tetragonal In$_2$AuSc$_3$ [P4/mmm] was studied in HSE06 hybrid DFT, where its density of states within about 0.2 eV of the Fermi level equals 0.569 states/eV per atom. Within OFR2, hexagonal Ti$_2$GeN [P6$_3$/mmc] (+2.25% shear strain between [0001] and [1-100]) is found to have a density of states within about 0.2 eV of the Fermi level of 0.525 states/eV per atom, an energy relative to the unstrained cell of 2.544 meV/atom and a shear stress of 2.879 GPa. Within WC, orthorhombic ZnCuRuMg [Pmmm] (+3.6% biaxial strain in the (001) plane, other dimensions held) is found to have a density of states within about 0.2 eV of the Fermi level of 0.482 states/eV per atom, a mean Fermi velocity of 3.940 10⁵ m/s, an energy relative to the unstrained cell of 32.70 meV/atom and a mean in-plane stress, positive in tension of 9.540 GPa. tetragonal ordered Sc$_2$BiSe$_{0.5}$S$_{0.5}$ [I$\bar{4}$m2] was studied in HSE06 hybrid DFT, where its density of states within about 0.2 eV of the Fermi level equals 0.400 states/eV per atom. Within r2SCAN meta-GGA, Mn2PdAuSb2 [P-4m2] is found to have a density of states within about 0.2 eV of the Fermi level of 0.197 states/eV per atom, a spin polarisation near the Fermi level of 65.45 % and a largest spin moment on one atom of 4.284 μB. Within DFT-LDA, rhombohedral ordered In$_{0.75}$Ga$_{0.25}$Sb [R$\bar{3}$m] is found to have a density of states within about 0.2 eV of the Fermi level of 0.638 states/eV per atom. Within v2-sregTM, cubic Pt$_3$V [Pm$\bar{3}$m] (at 1.5 GPa) is found to have a density of states within about 0.2 eV of the Fermi level of 0.948 states/eV per atom, a spin polarisation near the Fermi level of 67.39 % and a largest spin moment on one atom of 1.434 μB. When Pt3V (phase not stated) at ambient pressure is measured, the ordered moment is 1 μB (for V, 1.7 K, atomically ordered). Within r2SCAN meta-GGA, monoclinic Ta$_2$Hf$_3$N$_5$ [C2/m] (+3.6% biaxial strain in the (001) plane, other dimensions held) is found to have a density of states within about 0.2 eV of the Fermi level of 0.298 states/eV per atom, an energy relative to the unstrained cell of 55.88 meV/atom and a mean in-plane stress, positive in tension of 20.23 GPa.